Relaxed structures from a DFT study of Ag on Zn's site in Zn2SnO4 (P4122)

They can include metastable forms and reference structures, such as a clean host or a free molecule. Learned potentials proposed many of the starting structures, and made any amorphous part.

A periodic cell (AgO64Sn16Zn31, net moment 1 μB), relaxed in DD-RSH-CAM:
112
Lattice="6.133 6.133 -8.6148 6.133 -6.133 -8.6148 -6.133 6.133 -8.6148" pbc="T T T"
Zn 4.701 6.138 -23.683
O 4.544 3.214 -21.652
Zn 6.134 4.75 -21.552
O 4.55 6.049 -21.588
O 7.727 3.208 -21.446
O 2.938 4.54 -19.492
O 6.227 1.583 -19.36
Sn 7.571 3.076 -19.398
O 6.217 4.564 -19.448
O 2.956 1.603 -19.29
O 9.059 1.613 -19.276
O 2.931 7.713 -19.279
Zn 4.591 4.581 -18.308
O 7.707 0.098 -17.283
O 1.641 2.923 -17.341
O 7.658 2.937 -17.344
O 1.582 6.21 -17.277
O 1.588 9.03 -17.333
O 4.631 0.087 -17.177
O 10.617 0.086 -17.176
Sn 3.119 1.412 -17.245
Zn 6.144 1.418 -17.231
Sn 9.156 1.487 -17.222
O 4.558 6.216 -17.18
Zn 0.005 7.53 -17.228
Sn 3.07 7.57 -17.23
O 4.546 2.929 -17.125
Zn 7.669 4.592 -16.157
Zn 1.546 4.589 -16.143
Zn 1.575 10.681 -16.149
O 3.203 1.585 -15.19
O 9.314 1.596 -15.17
O 3.206 7.719 -15.18
Zn 4.759 -0.007 -15.074
O -0.13 1.596 -15.073
O 6.04 1.583 -15.107
Sn -1.5 3.097 -15.072
Sn 4.679 3.063 -15.075
Zn -1.407 6.147 -15.075
Zn 4.738 6.129 -15.074
O -0.093 7.721 -15.125
Sn -1.448 9.211 -15.085
O 3.221 -1.604 -14.965
O 9.334 -1.584 -14.974
O 3.197 4.533 -14.971
O -0.106 4.554 -15.038
O 6.035 4.553 -15.021
O -0.091 10.702 -15.046
Zn 7.668 1.55 -13.98
Zn 1.56 1.554 -13.996
Zn 1.547 7.681 -14.002
O 4.541 -2.933 -13.023
O 4.558 -0.094 -12.965
O -1.605 3.209 -13.028
O 4.53 3.201 -13.025
O -1.58 6.046 -12.976
O 4.548 6.039 -12.969
Sn 3.068 -1.447 -12.928
Zn 6.133 -1.405 -12.915
Sn 9.201 -1.444 -12.926
O 1.582 -0.086 -12.886
O 7.708 -0.096 -12.866
Sn -3.072 4.69 -12.912
Zn -0.006 4.738 -12.927
Sn 3.061 4.682 -12.924
Zn 6.132 4.737 -12.915
O 1.577 6.042 -12.88
O 7.736 -2.93 -12.825
O 1.589 3.204 -12.823
O 7.716 3.204 -12.811
Zn -1.537 7.688 -11.867
Zn 4.566 7.681 -11.859
Zn 4.584 1.549 -11.846
Zn -1.551 1.555 -11.848
O 2.914 -1.578 -10.885
O -3.183 4.506 -10.882
O 2.925 4.543 -10.877
O 6.251 -4.57 -10.783
Sn 7.614 -3.07 -10.786
O 6.229 -1.601 -10.803
Zn 1.396 0.006 -10.775
Zn 7.526 -0.009 -10.763
Sn 1.445 3.071 -10.773
Sn 7.585 3.054 -10.766
O 6.225 4.545 -10.808
O 0.089 4.554 -10.825
Zn 1.39 6.136 -10.77
O 0.089 1.582 -10.724
O 2.927 1.601 -10.666
O 6.223 1.571 -10.722
Zn 4.562 -1.508 -9.702
Zn -1.546 4.584 -9.683
Zn 4.577 4.579 -9.704
O 1.579 0.098 -8.667
O 1.589 2.939 -8.723
O -4.338 6.068 -8.728
Ag 6.136 -4.689 -8.618
O 4.553 0.117 -8.567
Zn -0.002 1.397 -8.617
Sn 3.062 1.464 -8.615
O 4.337 -3.06 -8.473
O -1.593 2.923 -8.508
O 4.533 2.944 -8.514
Zn 1.546 4.595 -7.543
O 3.201 1.607 -6.566
O -0.087 1.572 -6.507
Sn -1.443 3.059 -6.459
O -0.081 4.543 -6.403
O 3.169 -1.562 -6.334
Zn 1.551 1.541 -5.381
O 1.577 -0.088 -4.241
Zn 1.431 -0.031 -2.135

A periodic cell (AgO64Sn16Zn31, charge -1), relaxed in DD-RSH-CAM with forces of up to 0.15 eV/Å left:
112
Lattice="6.133 6.133 -8.6148 6.133 -6.133 -8.6148 -6.133 6.133 -8.6148" pbc="T T T"
Zn 4.724 6.14 -23.693
O 4.557 3.208 -21.649
O 4.548 6.035 -21.572
Zn 6.133 4.749 -21.547
O 7.733 3.204 -21.442
O 2.938 4.558 -19.501
O 6.229 1.589 -19.367
Sn 7.587 3.069 -19.391
O 6.225 4.559 -19.439
O 2.968 1.604 -19.303
O 9.067 1.599 -19.278
O 2.931 7.727 -19.282
Zn 4.579 4.578 -18.313
O 1.751 3.022 -17.37
O 7.652 0.111 -17.287
Sn 3.094 1.454 -17.251
O 7.678 2.936 -17.34
O 1.579 6.231 -17.278
O 1.587 9.045 -17.334
O 4.611 0.112 -17.175
Zn 6.133 1.435 -17.231
Sn 9.167 1.454 -17.215
O 4.555 6.224 -17.183
Sn 3.069 7.585 -17.236
O 10.435 -0.075 -17.101
O 4.585 2.935 -17.121
Zn 1.555 4.587 -16.16
Zn 7.684 4.58 -16.15
O 3.197 1.599 -15.187
O 9.297 1.605 -15.163
O 3.202 7.732 -15.185
Zn 4.75 0.004 -15.085
O 6.035 1.589 -15.095
Sn -1.467 3.066 -15.072
Sn 4.678 3.071 -15.071
Zn -1.401 6.131 -15.08
Zn 4.735 6.135 -15.077
O -0.093 7.715 -15.123
Sn -1.455 9.205 -15.08
O 3.216 -1.593 -14.966
O 9.32 -1.615 -14.958
O 3.204 4.546 -14.969
O -0.093 4.554 -15.04
O 6.039 4.559 -15.023
O -0.082 10.687 -15.04
O -0.165 1.582 -14.872
Zn 1.553 1.555 -13.978
Zn 7.67 1.556 -13.981
Zn 1.543 7.683 -14.001
O 4.538 -2.923 -13.035
O 4.559 -0.087 -12.968
O -1.609 3.227 -13.011
O 4.53 3.204 -13.02
O -1.575 6.049 -12.98
O 4.54 6.039 -12.983
Sn 3.074 -1.449 -12.924
Zn 6.14 -1.401 -12.919
Sn 9.201 -1.446 -12.925
O 1.591 -0.093 -12.865
O 7.707 -0.084 -12.867
Zn -0.009 4.732 -12.928
Sn 3.056 4.684 -12.923
Zn 6.131 4.748 -12.916
O 1.571 6.046 -12.879
O 7.74 -2.905 -12.833
O 1.593 3.21 -12.813
O 7.708 3.208 -12.814
Zn -1.545 1.56 -11.87
Zn -1.537 7.689 -11.868
Zn 4.587 1.55 -11.845
O 2.927 -1.586 -10.878
O -3.189 4.517 -10.89
O 2.915 4.54 -10.881
Sn 7.598 -3.071 -10.772
O 6.225 -1.581 -10.807
Zn 1.396 0.001 -10.771
Zn 7.532 -0.003 -10.767
Sn 1.443 3.074 -10.769
Sn 7.584 3.073 -10.768
O 0.081 4.556 -10.819
O 6.213 4.554 -10.807
Zn 1.381 6.138 -10.762
O 0.09 1.581 -10.722
O 2.928 1.599 -10.661
O 6.224 1.581 -10.725
Zn 4.576 -1.548 -9.686
Zn -1.566 4.615 -9.685
Zn 4.557 4.563 -9.696
O 1.576 0.093 -8.665
O 1.593 2.938 -8.72
O -4.304 6.057 -8.746
Ag 6.133 -4.852 -8.615
O 4.552 0.097 -8.57
Zn -0.002 1.399 -8.616
Zn 6.131 1.398 -8.616
Sn 3.064 1.452 -8.608
O 4.378 -3.112 -8.475
O -1.595 2.939 -8.514
O 4.545 2.913 -8.514
Zn -4.559 4.562 -7.537
Zn 1.563 4.614 -7.548
O 3.199 1.593 -6.564
O -0.091 1.581 -6.51
Sn -1.446 3.072 -6.465
O -0.084 4.555 -6.414
O 3.191 -1.574 -6.348
Zn 1.543 1.56 -5.361
Sn 3.064 -1.446 -4.31
O 1.583 -0.099 -4.275
Zn -1.554 1.555 -3.256
O 0.162 1.581 -2.359
Zn 1.405 0.008 -2.154

A periodic cell (AgO64Sn16Zn31, charge +2, net moment 1 μB), relaxed in HSE06:
112
Lattice="6.133 6.133 -8.6148 6.133 -6.133 -8.6148 -6.133 6.133 -8.6148" pbc="T T T"
O 6.039 4.586 -23.652
Zn 4.682 6.118 -23.643
O 4.54 3.209 -21.636
O 4.557 6.072 -21.589
O 7.716 3.205 -21.451
Zn 6.133 4.754 -21.541
Zn 4.578 7.685 -20.436
O 2.937 4.536 -19.469
Sn 7.558 3.078 -19.396
O 6.203 4.57 -19.448
O 2.918 1.58 -19.285
O 6.205 1.572 -19.327
O 9.058 1.599 -19.278
O 2.927 7.709 -19.287
Zn 4.6 4.602 -18.307
O 7.741 0.06 -17.279
O 1.513 2.843 -17.307
O 7.69 2.944 -17.324
O 1.575 6.192 -17.284
O 1.585 9.053 -17.323
O 4.591 0.045 -17.19
O 10.765 0.16 -17.217
Sn 3.139 1.413 -17.245
Zn 6.15 1.373 -17.231
Sn 9.148 1.482 -17.228
O 4.563 6.205 -17.177
Zn 0.004 7.524 -17.23
Sn 3.071 7.566 -17.228
O 4.52 2.941 -17.147
Zn 1.544 4.654 -16.088
Zn 1.551 10.638 -16.104
O -0.072 1.567 -15.227
O 3.207 1.577 -15.196
O 9.351 1.575 -15.178
O 3.204 7.713 -15.168
Zn 4.768 -0.01 -15.064
O 6.063 1.573 -15.144
Sn -1.497 3.106 -15.062
Sn 4.695 3.068 -15.079
Zn 4.752 6.137 -15.08
Zn -1.394 6.156 -15.074
O -0.071 7.716 -15.131
Sn -1.441 9.202 -15.081
O 3.208 -1.592 -14.982
O 9.341 -1.563 -14.992
O -0.095 4.548 -15.03
O 3.194 4.537 -14.987
O 6.051 4.562 -15.024
Zn 1.63 1.554 -13.976
Zn 7.668 1.55 -13.983
Zn 1.555 7.687 -14.002
O 4.553 -2.939 -13.006
O 4.56 -0.078 -12.972
O -1.585 3.188 -13.026
O 4.547 3.199 -13.024
O -1.576 6.056 -12.979
O 4.566 6.057 -12.964
Sn 3.065 -1.442 -12.927
Zn 6.129 -1.387 -12.928
Sn 9.201 -1.438 -12.925
O 1.57 -0.07 -12.895
O 7.706 -0.083 -12.868
Sn 3.07 4.688 -12.927
Zn 6.135 4.737 -12.93
Zn 0.001 4.753 -12.918
O 1.579 6.056 -12.879
O 7.718 -2.95 -12.837
O 1.585 3.197 -12.844
O 7.723 3.202 -12.83
Zn -1.532 7.688 -11.869
Zn 4.496 7.682 -11.885
Zn 4.58 1.553 -11.848
O 2.92 -1.578 -10.871
O -3.194 4.543 -10.863
O 2.939 4.553 -10.866
Sn 7.616 -3.053 -10.811
O 6.219 -1.607 -10.811
Zn 1.386 0.008 -10.773
Zn 7.509 0.003 -10.769
Sn 1.445 3.063 -10.774
Sn 7.58 3.053 -10.77
O 0.084 4.559 -10.832
O 6.231 4.569 -10.819
Zn 1.382 6.131 -10.781
O 0.077 1.575 -10.724
O 2.934 1.59 -10.683
O 6.205 1.571 -10.719
O 6.202 -4.591 -10.636
Zn 4.566 -1.484 -9.732
Zn -1.531 4.541 -9.701
Zn 4.598 4.527 -9.748
O 1.577 0.083 -8.675
O 1.585 2.934 -8.715
O -4.509 6.162 -8.67
Ag 6.14 -4.651 -8.625
O 4.562 0.091 -8.564
Zn 0.001 1.389 -8.62
Sn 3.065 1.454 -8.623
O 4.487 -3.145 -8.522
O -1.585 2.922 -8.521
O 4.544 2.956 -8.525
Zn 1.527 -1.521 -7.547
Zn 1.543 4.556 -7.537
O 3.208 1.594 -6.563
O -0.072 1.568 -6.514
Sn -1.438 3.057 -6.462
O 3.175 -1.572 -6.367
O -0.072 4.552 -6.404
Zn 1.557 1.539 -5.417
Sn 3.065 -1.441 -4.306
O 1.573 -0.065 -4.249
Zn 1.452 -0.04 -2.192

A periodic cell (AgO64Sn16Zn31, net moment 1 μB), relaxed in HSE06:
112
Lattice="6.133 6.133 -8.6148 6.133 -6.133 -8.6148 -6.133 6.133 -8.6148" pbc="T T T"
Zn 4.716 6.102 -23.712
O 4.557 3.204 -21.637
O 4.562 6.062 -21.605
Zn 6.134 4.748 -21.544
O 7.727 3.201 -21.444
Zn 4.576 7.679 -20.464
O 2.964 4.58 -19.499
O 6.209 1.576 -19.35
Sn 7.579 3.063 -19.385
O 6.215 4.559 -19.439
O 2.951 1.587 -19.299
O 9.063 1.577 -19.28
O 2.932 7.732 -19.289
Zn 4.591 4.586 -18.302
O 1.792 3.077 -17.361
O 1.648 0.062 -17.285
O 7.628 0.07 -17.284
O 7.714 2.929 -17.324
O 1.574 6.234 -17.278
O 1.592 9.076 -17.321
O 4.563 0.081 -17.174
Zn 6.121 1.407 -17.228
Sn 9.148 1.402 -17.215
Sn 3.107 1.481 -17.236
O 4.559 6.214 -17.176
Sn 3.072 7.589 -17.229
O 4.617 2.938 -17.126
Zn 7.68 4.575 -16.152
Zn 1.574 4.622 -16.138
O 3.207 1.605 -15.171
O 9.311 1.594 -15.159
O 3.206 7.727 -15.167
Zn 4.754 0.003 -15.074
O -0.099 1.557 -15.053
O 6.056 1.577 -15.101
Sn -1.472 3.063 -15.058
Sn 4.703 3.076 -15.06
Zn -1.381 6.125 -15.081
Zn 4.748 6.139 -15.069
O -0.073 7.698 -15.123
Sn -1.444 9.188 -15.078
O 3.208 -1.582 -14.977
O 6.061 -1.572 -15.019
O -0.079 4.539 -15.039
O 3.219 4.563 -14.969
O 6.066 4.571 -15.01
O -0.075 10.684 -15.034
Zn 1.577 1.554 -13.984
Zn 7.675 1.561 -13.977
Zn 1.554 7.688 -13.998
O 4.551 -2.928 -13.012
O 4.562 -0.074 -12.965
O -1.595 3.203 -13.008
O 4.547 3.208 -13.002
O -1.569 6.054 -12.979
O 4.557 6.064 -12.96
Sn 3.072 -1.442 -12.92
Zn 6.138 -1.384 -12.917
Sn 9.205 -1.435 -12.932
O 1.578 -0.078 -12.873
O 7.707 -0.071 -12.866
Zn 0 4.739 -12.93
Sn 3.065 4.694 -12.916
Zn 6.132 4.762 -12.908
O 1.569 6.056 -12.878
O 7.729 -2.924 -12.826
O 1.583 3.2 -12.832
O 7.714 3.214 -12.818
Zn -1.541 7.689 -11.865
Zn 4.58 1.554 -11.843
Zn 4.564 7.694 -11.85
O 2.936 -1.591 -10.862
O 2.912 4.538 -10.868
O -3.2 4.556 -10.86
O 6.247 -4.545 -10.784
Sn 7.623 -3.036 -10.77
O 6.222 -1.572 -10.808
Zn 1.384 -0.004 -10.77
Zn 7.529 0.013 -10.769
Sn 1.434 3.059 -10.771
Sn 7.572 3.078 -10.761
O 0.063 4.549 -10.827
O 6.208 4.576 -10.8
Zn 1.362 6.126 -10.771
O 0.07 1.565 -10.721
O 2.927 1.579 -10.675
O 6.209 1.581 -10.719
Zn 4.583 -1.549 -9.703
Zn 4.557 4.541 -9.698
Zn -1.552 4.589 -9.686
O 1.568 0.066 -8.666
O 1.585 2.922 -8.711
Ag 6.128 -4.698 -8.614
O 4.557 0.061 -8.566
Zn 0.001 1.385 -8.612
Sn 3.063 1.428 -8.614
Zn 6.128 1.387 -8.617
O 4.494 -3.204 -8.514
O -1.58 2.939 -8.517
O 4.553 2.896 -8.522
O 4.34 6.047 -8.498
Zn -4.572 4.572 -7.524
Zn 1.551 4.577 -7.547
O 3.202 1.571 -6.555
O -0.072 1.576 -6.506
Sn -1.437 3.071 -6.457
O 3.195 -1.585 -6.363
O 3.18 4.51 -6.357
Zn 1.557 1.562 -5.381
Sn 3.065 -1.436 -4.304
O 1.578 -0.068 -4.257
Zn 1.421 0.004 -2.162

A periodic cell (AgO64Sn16Zn31, charge +2, net moment 1 μB), relaxed in DD-RSH-CAM with forces of up to 0.16 eV/Å left:
112
Lattice="6.133 6.133 -8.6148 6.133 -6.133 -8.6148 -6.133 6.133 -8.6148" pbc="T T T"
Zn 4.667 6.132 -23.65
O 6.014 4.577 -23.646
O 4.526 3.207 -21.643
O 4.547 6.056 -21.591
Zn 6.129 4.748 -21.539
O 7.72 3.207 -21.444
O 2.927 4.519 -19.476
O 6.213 4.573 -19.457
Sn 7.554 3.081 -19.399
O 2.913 1.578 -19.273
O 6.216 1.575 -19.333
O 9.054 1.615 -19.272
O 2.929 7.721 -19.276
Zn 4.606 4.623 -18.319
O 7.757 0.089 -17.281
Sn 3.176 1.481 -17.259
O 1.523 2.799 -17.314
O 7.662 2.939 -17.341
O 1.583 6.207 -17.28
O 1.59 9.035 -17.331
O 4.574 0.075 -17.195
O 10.774 0.199 -17.219
Zn 6.17 1.384 -17.226
Sn 9.156 1.517 -17.23
O 4.563 6.223 -17.178
Sn 3.077 7.572 -17.229
O 4.539 2.97 -17.131
Zn 1.542 4.667 -16.076
Zn 1.544 10.507 -16.014
O -0.087 1.576 -15.26
O 3.212 1.593 -15.223
O 9.35 1.58 -15.183
O 3.201 7.722 -15.179
Zn 4.752 -0.009 -15.064
O 6.045 1.574 -15.139
Sn -1.509 3.115 -15.088
Sn 4.702 3.074 -15.068
Zn 4.744 6.137 -15.079
Zn -1.411 6.158 -15.076
O -0.091 7.73 -15.126
Sn -1.465 9.204 -15.077
O 3.209 -1.613 -14.961
O 9.336 -1.567 -14.978
O -0.108 4.548 -15.035
O 3.2 4.53 -14.974
O 6.043 4.561 -15.022
Zn 1.625 1.548 -13.987
Zn 7.672 1.539 -13.985
Zn 1.546 7.675 -13.995
O -1.59 3.189 -13.052
O 4.544 -2.943 -13.013
O 4.554 -0.093 -12.972
O 4.54 3.2 -13.03
O -1.579 6.037 -12.977
O 4.559 6.039 -12.963
Sn 3.066 -1.451 -12.919
Zn 6.124 -1.4 -12.924
Sn 9.199 -1.448 -12.924
O 1.578 -0.083 -12.906
O 7.705 -0.103 -12.861
Sn -3.065 4.679 -12.922
Zn 0.001 4.736 -12.924
Sn 3.067 4.679 -12.921
Zn 6.136 4.725 -12.933
O 1.583 6.038 -12.881
O 7.721 -2.951 -12.818
O 1.597 3.192 -12.84
O 7.732 3.199 -12.817
Zn -1.523 7.677 -11.878
Zn 4.493 7.671 -11.882
Zn 4.585 1.546 -11.845
Zn -1.547 1.552 -11.834
O 2.906 -1.58 -10.882
O -3.199 4.545 -10.869
O 2.944 4.545 -10.875
Sn 7.609 -3.061 -10.803
O 6.226 -1.619 -10.797
Zn 1.397 0.013 -10.777
Zn 7.515 -0.001 -10.764
Sn 1.455 3.069 -10.78
Sn 7.59 3.054 -10.77
O 0.102 4.557 -10.832
O 6.25 4.566 -10.813
Zn 1.403 6.134 -10.779
O 0.092 1.587 -10.729
O 2.933 1.602 -10.674
O 6.223 1.578 -10.719
O 6.233 -4.608 -10.62
Zn 4.547 -1.487 -9.708
Zn -1.52 4.55 -9.703
Zn 4.602 4.539 -9.744
O 1.581 0.103 -8.676
O 1.592 2.941 -8.729
O -4.37 6.042 -8.67
Ag 6.146 -4.655 -8.633
O 4.557 0.121 -8.565
Zn 0.003 1.405 -8.623
Zn 6.132 1.398 -8.615
Sn 3.063 1.468 -8.625
O 4.378 -3.07 -8.493
O -1.594 2.928 -8.51
O 4.535 2.963 -8.513
Zn 1.533 -1.521 -7.552
Zn 1.541 4.575 -7.542
O 3.201 1.606 -6.574
O -0.088 1.574 -6.515
Sn -1.443 3.054 -6.459
O -0.091 4.55 -6.409
O 3.171 -1.566 -6.345
Zn 1.551 1.539 -5.419
O 1.579 -0.085 -4.267
Zn 1.456 -0.029 -2.249
